MgZn$_4$HgO$_6$ (C2, #5)
functional: r2SCAN+D3(BJ)-ATM
hole mass (harmonic mean over directions): 1.034 m_e